* Fe6Al2B in P-62m: PBEsol+DMFT calculated bandgap energy 0.00 eV